Calculated properties

| formula | system | method | remark | result |
|---|---|---|---|---|
| SiO₂(101) surface in the α-cristobalite phase with a silanol number of 4.9 OH/nm² (single silanols) | etch step (*O)3Si(CH3) + HF(g) + H2O(g) → (*O)3SiF + CH4(g) + H2O(g) (HF replacing CH3, with H2O as the proton's relay), simulation box with 1.63 nm² in-plane area | r2SCAN+rVV10 | other bonds change too | newly formed Si–F bond distance in the product state 1.57 angstrom |
| Si(110) with one F bonded to every outermost Si atom | etch step (*Si)(*SiF)2SiF + F(g) → Si-F-Si, with the radical bridging the two atoms whose bond has parted (F• breaking the Si-Si chain bond), periodic surface cell, 1.25 nm² in area | r2SCAN+rVV10 | a structure isn't fully relaxed | d(Si–F) of the new bond in the product 1.78 angstrom |